First-principles data

Formula, Symmetry, System, Theory, Remark, Result
W_3 cluster on 1L-MoSe2, -, non-reacted adsorption configuration, PBEsol, the same calculation in r2SCAN+rVV10 missed its lab check; rests on an intact structure that is metastable against reacting with the surface; the flat form isn't level, energy of the heaped or upright form less the flat-lying form 0.14 eV
InGaZnO4 in the amorphous state, -, "O atom (bonded to 2 In and 2 Ga; 3.27 Å from the defect) at an O vacancy (charge 0; the missing O was bonded to 1 In, 1 Ga and 2 Zn; nearest metals Ga at 1.5 Å, Zn at 1.7 Å, In at 2.3 Å, Zn at 2.6 Å and Zn at 3.3 Å)", r²SCAN, such values missed their lab check; a learned potential made the glass, ¹⁷O quadrupole coupling constant (C_Q) 3.50 MHz; EFG asymmetry parameter η 0.08
gallium nitride GaN, -, "B_{Ga}–B_{Ga}, global-minimum configuration found for each charge state", HSE06, the pair may not be bound; not checked against measurements, "change in defect formation energy at -1.5% volumetric strain under hydrostatic deformation, charge state 0 -502 meV; change in defect formation energy at +1.5% volumetric strain under hydrostatic deformation, charge state 0 482 meV; strain-induced shift in formation energy under -2% in-plane biaxial strain on (001), charge state q = 0 -1072 meV; strain-induced shift in formation energy under +2% in-plane biaxial strain on (001), charge state q = 0 950 meV; formation enthalpy change of the defect in charge state 0 with uniaxial loading along [100] to -1% strain, preferred orientation -174 meV; formation enthalpy change of the defect in charge state 0 with uniaxial loading along [100] to +1% strain, preferred orientation 170 meV"
ZrGeSb, #129, r2SCAN-relaxed structure, r²SCAN + spin-orbit coupling, -, mean Fermi velocity vF 7.25 ×10⁵ m/s
aluminum nitride AlN, -, point defect As_{i}, r²SCAN, the guest may have taken a host atom's site; this charge state isn't settled, dNN(As–N) at q = +5 1.75 Å
α-cristobalite SiO2(101) with 4.9 Q³ silanols/nm², -, "Hf atom (in C3H9HfO3; bonded to 3 O, and to 2 O of the surface) of the adsorbed product of the step O-H* + Hf(OMe)4 → O-Hf(OMe)3* + MeOH, coverage = 0.61/nm2", r²SCAN+rVV10, the product may have lower forms, smallest bonded Hf–O distance 1.89 Å; d_max(Hf–O) 2.03 Å; distance from Hf to the nearest surface O atom 1.95 Å; maximum bond length r_max(Hf–O_surf) 2.35 Å; vertical distance above the highest heavy atom of the adsorbate-free surface 1.2 Å
Co solute at the Σ13(431)[-111] symmetric tilt grain boundary of fcc Cu, -, "solute in place of Cu, solute density per area 1.02 nm⁻²", PBEsol + Landauer transport, the same calculation in r2SCAN missed its lab check on pure metals' clean boundaries; the functionals differ widely on the added resistance; what a magnetic solute adds depends strongly on the functional; may not be converged, spin-up specific resistance 0.303 fΩ m²; spin-down channel area-specific resistance 0.736 fΩ m²
"wz-ZnO with Si and compensating vacancies on 2.08% and 2.08% of the cation lattice sites, respectively", -, "relaxed lattice parameters and positions (zero stress), one Zn46SiO48 SQS, no configurational averaging", r²SCAN, not checked against measurements, square of the thickness-mode electromechanical coupling factor kt 7.7 %
aluminum antimonide AlSb, -, point defect B_{i}, r²SCAN+rVV10, the spin is unsure; a lower state may be missing; the guest may have taken a host atom's site, number of unpaired electrons per defect of charge +1 0.0
chlorinated monoclinic HfO2(-111) (2.3 terminal + 6.9 bridging Cl nm⁻²), -, "etch step *HfCl2 + *O + HF(g) + H2O(g) → *HfCl2-F + *O-H + H2O(g) (HF splitting its H-F bond over HfCl2 and O, with H2O as the proton's relay), at a site where one Hf atom starts bonded to O at 1.98, O at 2.03, O at 2.06, O at 2.17, O at 2.31, Cl at 2.42, Cl at 2.73 Å, 1.31 nm² cell", rev-vdW-DF2//r²SCAN+rVV10, not checked against measurements; includes the strain of a crowded layer, "total adsorption energy of both molecules before reaction, negative if bound -0.79 eV; energy of the separated products relative to the separated reactants 1.02 eV; lowest reaction energy found among the sites, separated reactants to separated products -0.99 eV; reaction energy to the adsorbed products, referenced to the separated reactants, excluding desorption 0.41 eV"
Cu occupying the Al sublattice at the Σ9 (221)[1-10] symmetric tilt boundary of CsCl-structured RuAl, -, number of solute atoms per unit GB area = 1.25 nm⁻², PBEsol + Landauer transport, the same calculation in r2SCAN missed its lab check on pure metals' clean boundaries; may not be converged, "ΔγGB (specific resistance change from the clean GB) 0.086 fΩ m²; area-specific resistance 0.905 fΩ m²; ⟨R⟩, average electron reflection probability 55.5 %; Landauer conductance per unit cross-sectional area 0.6133 ×10¹⁵ S/m²"
wurtzite AlN doped with 50% Sc on the cation sites, -, "relaxed lattice parameters and positions (zero stress), one Al24Sc24N48 SQS, no configurational averaging", HSE06, -, "static dielectric constant in the c-plane, strain-clamped 9.95; static dielectric tensor component ε33 at fixed strain 17.71"
Mn_4 cluster on 1L-WS2, -, "lowest-energy structure found, unreacted with the surface", r²SCAN+rVV10, this method missed its lab check; rests on an intact structure that is metastable against reacting with the surface, "E_2 + E_2 − EN (adsorbed clusters, N the total number of atoms) 2.01 eV"
germanium-doped β-Ga2O3 (C2/m) at a doping level of 6.3×10²⁰ cm⁻³ (1.67% of the gallium sites), -, "ordered neutral dopants, site CN = 4 (O neighbors), undoped-host lattice (r2SCAN), site sym. m, w/o SOC", r²SCAN, "the same calculation in HSE06 missed its lab check; another form is close in energy, and other methods may prefer it", "calculated electron-induced band gap change in the pristine host (jellium model, equal carrier density) -0.008 eV; shift of the absorption edge to higher energy in the dopant-free host with the same number of extra electrons in jellium 0.840 eV; optical effective mass of the undoped host with the same number of electrons added in a jellium background 0.389 m_0; unscreened ħω_p (undoped host, same electron count, jellium background) 1.50 eV"
TaN, P-6m2, O trapped at a vacancy of N, RPBE on rescaled r²SCAN geometries, not checked against measurements, log10 of the vacancy-to-host-atom ratio at which half of the oxygen is trapped at 100 °C -73.5; log10 of the vacancy-to-host-atom ratio at which half of the oxygen is trapped at 400 °C -41.1; log10 of the vacancy-to-host-atom ratio at which half of the oxygen is trapped at 800 °C -26.0
gaseous ZnH(tBu), -, name: (tert-butyl)hydridozinc, ωB97M-V//ωB97X-D3(BJ), -, cation relaxation energy (E_relaxed − E_neutral geometry) -0.62 eV